First-principles data

| formula | case | theory | remark | ionisation energy minus that of the adsorbate-free film (taken from the bulk valence band edge, mean of both sides) [eV] |
|---|---|---|---|---|
| a free-standing (011) film of 8 cation layers cut from monoclinic (P21/c) Hf0.5Zr0.5O2 | Hf and Zr in alternate planes, with 3 HF taken up on each face per 38 Å² cell | one-shot HSE06 on r2SCAN+rVV10 orbitals and geometries | not checked against measurements; sensitive to the arrangement of H | 1.53 |
| freestanding (110)-oriented tetragonal HfO₂ (P42/nmc) thin film with a thickness of 6 cation layers | indexed with a = 3.6 Å, b = 3.6 Å, c = 5.2 Å, coverage of 2 NH₃ per 26 Å² on each surface | r2SCAN+rVV10 | not checked against measurements; it may have no barrier to the lower form; the bare film was held to its symmetry; sensitive to the arrangement of H; only metastable | -2.77 |
| (110)-cut slab of B1-AlN (Fm-3m) with 10 cationic layers and vacuum on both sides | 2×2 surface unit cell, area 46 Å², H₂O adsorbed on both sides, 2 on each | one-shot HSE06 on r2SCAN+rVV10 orbitals and geometries | not checked against measurements; sensitive to the arrangement of H | -1.61 |